First-principles data

| compound | case | functional | remark | result |
|---|---|---|---|---|
| a-InGaO (In:Ga = 3:1) | O atom (neighbours Ga at 1.81 Å (which has 4 O), In at 2.12 Å (5 O), In at 2.16 Å (5 O); 3.39 Å from the defect) at an O vacancy (charge 0; the missing O was bonded to 4 In; nearest metals In at 1.9 Å, In at 2.1 Å, In at 2.3 Å, In at 3.0 Å and Ga at 3.2 Å), 1 eV broadening, energies calibrated against the measured ZnO peak | r2SCAN with a full core hole | such values missed their lab check; a learned potential made the glass; it may ionize in a larger cell | leading-edge position of the O K-edge XAS at σ_abs = 0.25 Mb 531.86 eV; intensity-weighted mean energy of the O K-edge absorption (528–548 eV) 538.55 eV; O K-edge XANES peak energy (peak 1 of 2) 534.4 eV; O K-edge photoabsorption peak location (no. 2 of 2) 536.6 eV |
| amorphous In-Ga-Zn oxide (In:Ga:Zn = 10:1:1) | O atom (of a hydroxyl; neighbours In at 2.23 Å (which has 6 O), In at 2.35 Å (6 O), In at 2.41 Å (6 O); H at 0.971 Å; 0.97 Å from the defect) at interstitial H (charge +1; as a hydroxyl; nearest metals In at 2.5 Å, In at 2.6 Å, In at 2.6 Å, In at 2.9 Å and In at 3.1 Å), 1 eV broadening, energy scale calibrated to ZnO's measured peak | LAK with a full core hole on r2SCAN geometries | such values missed their lab check; a learned potential made the glass | leading-edge position of the O K-edge XAS at σ_abs = 0.25 Mb 533.24 eV; intensity-weighted mean energy of the O K-edge absorption (528–548 eV) 538.89 eV; O K-edge XANES peak energy (peak 1 of 2) 535.5 eV; O K-edge photoabsorption peak location (no. 2 of 2) 539.0 eV |
| a-InGaZnO4 | O atom (neighbours Ga at 2.05 Å (which has 6 O), In at 2.11 Å (6 O), In at 2.15 Å (3 O), In at 2.25 Å (5 O); 2.14 Å from the defect) at an O vacancy (charge 0; the missing O was bonded to 3 In and 1 Ga; nearest metals In at 1.7 Å, In at 2.2 Å, Ga at 2.2 Å, In at 2.3 Å and Ga at 3.5 Å), 1 eV broadening, energies calibrated against the measured ZnO peak | LAK with a full core hole on r2SCAN geometries | such values missed their lab check; a learned potential made the glass; it may ionize in a larger cell | leading-edge position of the O K-edge XAS at σ_abs = 0.25 Mb 531.42 eV; intensity-weighted mean energy of the O K-edge absorption (528–548 eV) 538.51 eV; O K-edge XANES peak energy (peak 1 of 4) 534.7 eV; O K-edge photoabsorption peak location (no. 2 of 4) 539.7 eV; E_peak (O K-edge absorption, peak 3 of 4) 541.4 eV; position of the 4th of 4 absorption peaks at the O K edge 546.6 eV |
| amorphous In-Ga-Zn oxide (In:Ga:Zn = 5:1:6) | O atom (neighbours Zn at 1.93 Å (which has 4 O), In at 2.07 Å (5 O), In at 2.12 Å (5 O)), defect-free, quenched sample 4, 1 eV broadening, energy scale calibrated to ZnO's measured peak | r2SCAN with a full core hole | such values missed their lab check; a learned potential made the glass | leading-edge position of the O K-edge XAS at σ_abs = 0.25 Mb 531.37 eV; intensity-weighted mean energy of the O K-edge absorption (528–548 eV) 538.38 eV; O K-edge XANES peak energy (peak 1 of 3) 533.2 eV; O K-edge photoabsorption peak location (no. 2 of 3) 537.5 eV; E_peak (O K-edge absorption, peak 3 of 3) 546.0 eV |
| amorphous multicomponent oxide with In, Ga and Zn cations in a mole ratio of 4:1:1 | O atom (neighbours Ga at 1.80 Å (which has 4 O), In at 2.13 Å (6 O), In at 2.14 Å (6 O)), quenched structure 4, no defects, broadening of 1 eV, energy axis shifted so the ZnO peak matches experiment | r2SCAN with half a core hole | such values missed their lab check; a learned potential made the glass | leading-edge position of the O K-edge XAS at σ_abs = 0.25 Mb 532.11 eV; intensity-weighted mean energy of the O K-edge absorption (528–548 eV) 538.56 eV; O K-edge XANES peak energy (peak 1 of 2) 534.1 eV; O K-edge photoabsorption peak location (no. 2 of 2) 537.7 eV |
| a-InZnO (In:Zn = 1:3) | O atom (neighbours Zn at 1.96 Å (which has 4 O), Zn at 1.98 Å (4 O), Zn at 2.00 Å (4 O), Zn at 2.00 Å (4 O)), quenched structure 4, no defects, broadening of 1 eV, energy axis shifted so the ZnO peak matches experiment | r2SCAN with half a core hole | such values missed their lab check; a learned potential made the glass | leading-edge position of the O K-edge XAS at σ_abs = 0.25 Mb 532.17 eV; intensity-weighted mean energy of the O K-edge absorption (528–548 eV) 538.82 eV; O K-edge XANES peak energy (peak 1 of 4) 535.2 eV; O K-edge photoabsorption peak location (no. 2 of 4) 537.1 eV; E_peak (O K-edge absorption, peak 3 of 4) 543.3 eV; position of the 4th of 4 absorption peaks at the O K edge 546.7 eV |
| amorphous In-Ga-Zn oxide (In:Ga:Zn = 4:2:3) | O atom (of a hydroxyl; neighbours Zn at 1.94 Å (which has 5 O), In at 2.11 Å (5 O); H at 1.017 Å; 1.02 Å from the defect) at interstitial H (charge +1; as a hydroxyl; nearest metals Zn at 2.3 Å, In at 2.4 Å, Ga at 2.5 Å, Zn at 2.7 Å and In at 3.0 Å), 1 eV broadening, energy scale calibrated to ZnO's measured peak | r2SCAN with half a core hole | such values missed their lab check; a learned potential made the glass; includes a lasting rearrangement of the glass | leading-edge position of the O K-edge XAS at σ_abs = 0.25 Mb 533.22 eV; intensity-weighted mean energy of the O K-edge absorption (528–548 eV) 540.19 eV; O K-edge XANES peak energy (peak 1 of 3) 535.4 eV; O K-edge photoabsorption peak location (no. 2 of 3) 537.1 eV; E_peak (O K-edge absorption, peak 3 of 3) 541.7 eV |
| amorphous multicomponent oxide with In, Ga and Zn cations in a mole ratio of 2:1:2 | O atom (neighbours Ga at 1.81 Å (which has 4 O), Ga at 1.85 Å (4 O), Zn at 1.95 Å (4 O)), quenched structure 1, no defects, broadening of 1 eV, energy axis shifted so the ZnO peak matches experiment | r2SCAN with half a core hole | such values missed their lab check; a learned potential made the glass | leading-edge position of the O K-edge XAS at σ_abs = 0.25 Mb 532.94 eV; intensity-weighted mean energy of the O K-edge absorption (528–548 eV) 539.37 eV; O K-edge XANES peak energy (peak 1 of 2) 537.5 eV; O K-edge photoabsorption peak location (no. 2 of 2) 543.2 eV |